Simulation summary

At the r2SCAN+rVV10 level, SiHMe3 adsorbed on bare Ru(0001) (undissociated, 0.99 molecules/nm²) (remark: at best metastable, as a reacted form is lower in r2SCAN+rVV10) shows a shortest H-Ru bond length between adsorbate and surface of 2.02 Å, a largest C-H bond length change upon adsorption of 0.033 Å and a largest Si-C bond length change upon adsorption of 0.016 Å.
At the HSE06 at r2SCAN's lattice level, Al on Hf's site next to interstitial H in monoclinic HfO2 (space group P21/c) (charge 0, C1 symmetry) shows a H-O bond distance at the defect site of 0.968 Å, a H···A distance (A = nearest acceptor faced by the defect H, here O) of 2.067 Å and an average Al–O bond length over 3 bonds to the defect Al of 1.896 Å.
At the B2GP-PLYP-D3(BJ)//ωB97X-D3(BJ) level, gaseous CrF (name: chromium monofluoride) (remark: not checked against measurements) shows an IE_v of 8.01 eV, an IE_ad of 7.92 eV, a vertical electron affinity of 0.86 eV, an adiabatic electron affinity (AEA) of 0.87 eV and a vertical detachment energy of the anion of 0.92 eV.
At the rev-vdW-DF2//r2SCAN+rVV10 level, the etch step (*O)2SiF(OH) + HF(g) + H2O(g) → (*O)SiF2(OH) + *OH + H2O(g) (HF breaking the Si-O back bond, with H2O as the proton's relay) on amorphous SiO2 with 4.1 OH per nm² (at a site where one Si atom starts bonded to F at 1.59, O at 1.59, O at 1.61, O at 1.63 Å, 1.45 nm² cell) (remark: not checked against measurements; one patch of a glass that a learned potential made; one site of one small amorphous model; the reference surface relaxed to a lower form; the surface is metastable, as it has a lower form) shows a co-adsorption energy of both molecules before reaction (negative if bound) of -1.18 eV, an energy of reaction between the separated reactants and the separated products of -0.28 eV, an E_rxn at the best site found, isolated reactants to isolated products of -0.69 eV and a reaction energy from the separated reactants to the adsorbed products, before desorption of -0.94 eV.
According to RPBE, oxygen vacancy near the a-HfO2/a-In3GaZn2O8 interface (2.9 Å into the amorphous In3GaZn2O8 from interface 1, total charge 0, reaction: the O vacancy + H2 → 2 H on its cations) (remark: one path at one site in one model; the reactants have a lower arrangement; not checked against measurements) has an energy of the initial state with respect to the neutral site plus free H2 of 1.39 eV.
At the r2SCAN-D4//ωB97X-D3(BJ) level, the gas-phase ion-pair formation e⁻ + AlF3(NHMe2) → AlF3⁻ + HNMe2⁺ + e⁻ (remark: not checked against measurements) shows a 0 K thermochemical limit for the reaction of 8.83 eV.
According to BEEF-vdW on rev-vdW-DF2 geometries, an ordered monolayer of the sulfonic acid C4H10O3S (R-SO3H → RSO3* + ½ H2, R = butyl) on (110) face of bare tungsten (remark: this kind of calculation missed its lab check) has an energetically most favorable coverage on a per-molecule basis (out of 3.54, 4.04 and 4.72) of 4.04 molecules/nm².
According to B3LYP-D4/C-PCM with 12 explicit outer waters, aqueous-phase [Hf(NH3)(OH)4(H2O)] (oct., spin mult. 1) has a dav(Hf–N_ammine) of 2.400 Å, a mean hafnium–oxygen distance for coordinated OH⁻ of 2.058 Å, a Hf–water bond distance (avg.) of 2.266 Å, a number of H-bonds donated to outer-shell waters of 7 and a nHB accepted from outer-shell waters of 6.
At the CCSD(T)//ωB97X-D3(BJ) level, the gas-phase dissociation GeCl(OEt) → Ge(OEt) + Cl (remark: not checked against measurements) shows a bond dissociation energy at 0 K of 4.27 eV.
According to ωB97X-D3(BJ), the transition state of the gas-phase oxidative addition Ru(PhEt) + CH3OH → RuH(CH3O)(PhEt) (triplet path; PhEt: ethylbenzene) has a d(O–H) of the breaking bond of 1.40 Å, a MBO(O–H) for the breaking bond of 0.36, a Ru-O distance (forming bond) of 2.06 Å, a Mayer's bond order for the nascent ruthenium-oxygen bond of 0.48, a Ru-H distance (forming bond) of 1.65 Å and a Mayer's bond order for the nascent ruthenium-hydrogen bond of 0.60.
According to HSE06//r2SCAN+rVV10, the removal of one surface atom as TiBr4(g) on anatase TiO2(101), initially without adsorbates, modified by swapping 1.7 O per square nanometre for 2 Br apiece (periodic surface cell, 1.16 nm² in area) (remark: not checked against measurements; an upper bound) has an energy required for removal at the least strongly held site found, any ligands being taken from the surface of 5.53 eV.
At the PW6B95-D3(BJ)//ωB97X-D3(BJ) level, the gas-phase reaction Al(CH3CH(CH3)O)(CH3)2 + SiH3NHSiH3 → Al(CH3CH(CH3)O)(N(SiH3)2)(CH3) + CH4 (second reactant: a molecular model of an imide bridge; surface modeled: silicon nitride) (remark: not checked against measurements) shows a Δ‡H at 298 K (singlet PES, referenced to separated reactants) of 13.6 kJ/mol.
According to LDA + Kubo-Greenwood on PBEsol geometries, randomly placed P atoms on Ta sites in Ta (space group Im-3m) (12.0 per 100 lattice sites, atoms at rest, averaged over directions) (remark: not checked against measurements; the lattice partly rebuilt itself on relaxing) has a residual electrical resistivity of 87.9 uOhm cm and a residual electrical resistivity normalized by defect concentration of 7.3 μΩ cm per % of sites.
At the r2SCAN+rVV10 level, the reaction P-O + HCl → P-Cl + H-O of one molecule with one P-O bond in P-doped silica glass (PSG, atomic P/Si = 1/8, Si32P4O74 supercell) (at one 1.56 Å bond picked as typical, with the attacked P bonded to 4 O, and the leaving O to 1 P and 1 Si at an angle of 144° to the bond, before the molecule comes) (remark: the glass is a bond-switching model) shows an attacked-P Bader charge of 3.77 e and a Bader charge on the leaving O atom of -1.60 e.
According to HSE06 on r2SCAN geometries, an O atom (bonded to 1 In and 3 Zn; 3.35 Å from the defect) at interstitial H (charge -1; as a hydroxyl; nearest metals Zn at 2.2 Å, Zn at 2.7 Å, In at 2.7 Å, Zn at 2.7 Å and Zn at 2.8 Å) in amorphous InGaZnO_x (In/Ga/Zn molar ratio 1/1/4) (remark: such values missed their lab check; a learned potential made the glass; it may ionize in a larger cell; metals trap two of the electrons, and in HSE06 such forms are almost never as stable as charge +1) has a ¹⁷O quadrupolar coupling constant C_Q of -1.95 MHz.
At the r2SCAN ΔSCF level, an In atom (with a share of the trapped electrons; neighbours O at 2.16, 2.19, 2.29 and 2.33 Å; nearest metal In at 2.81 Å; 3.61 Å from the defect) at interstitial H (charge -1; as a hydroxyl; nearest metals In at 2.5 Å, Zn at 2.7 Å, In at 2.7 Å, In at 2.8 Å and In at 3.1 Å) in amorphous InGaZnO_x (In/Ga/Zn molar ratio 3/1/1) (remark: not checked against measurements; a learned potential made the glass; it may ionize in a larger cell; metals trap two of the electrons, and in HSE06 such forms are almost never as stable as charge +1; includes a lasting rearrangement of the glass; without the cell's charged background, about 0.2 eV higher per unit of positive charge) shows an indium 3d core-level binding energy minus its mean value in the film without defects of -0.49 eV.